Computed values

## monoclinic Ni2MnCl6 (C2/m, #12)
vdW-DF-cx results
remark: doubtful
electron effective mass: 2.51 m_0

## Al3As2Sb (I-4m2)
LDA results
remark: doubtful
electron effective mass: 0.35 m_0

## orthorhombic MoWSTe2Se (Pmn21, #31)
PBE+D3(BJ) results
electron effective mass: 0.42 m_0

## tetragonal lithium gallate (LiGaO2) (P41212, #92)
PBEsol results
electron effective mass: 0.40 m_0

## monoclinic Al2Ga2InAs2P3 (Cm, #8)
WC results
electron effective mass: 0.09 m_0

## rhombohedral RuTiO3 (R3c, #161)
PBE results
electron effective mass: 1.33 m_0

## monoclinic Pt2SnS2Se4 (C2, #5), two-dimensional (2D) nanosheet, 1L nanosheet
rev-vdW-DF2 results
remark: doubtful
electron effective mass: 0.77 m_0

## Zr2PbSiO8 (I-4m2)
mBJ results
remark: doubtful
electron effective mass: 1.19 m_0

## ScIn3Si4O14 (C2)
PBEsol results
electron effective mass: 0.41 m_0

## monoclinic Mo2S3Te (Cm, #8), two-dimensional (2D) nanosheet, 2-layer
LDA results
electron effective mass: 0.68 m_0

## cubic In4ZnMgS8 (F-43m, #216)
PBEsol+D3(BJ) results
electron effective mass: 0.15 m_0

## monoclinic Sn3Ge5S4Se4 (Pm, #6), two-dimensional (2D) nanosheet, 1L nanosheet
r2SCAN+rVV10 results
electron effective mass: 0.29 m_0

## GeBi2Te4 (R3m)
r2SCAN+rVV10 results
remark: doubtful
electron effective mass: 0.15 m_0

## BaSr3Mg2P3Cl3 (Cm)
PBEsol results
electron effective mass: 0.29 m_0

## rhombohedral ScYCl6 (R3, #146)
PBE+D3(BJ) results
remark: doubtful
electron effective mass: 4.08 m_0

## orthorhombic TaScLu2O7 (Ama2, #40)
WC results
electron effective mass: 1.12 m_0